First-principles data

Crystal  System  Method  Volume [Å³/atom]
GaTa₂C MAX phase  +1% (0001) biaxial strain  DFT-PBEsol  14.2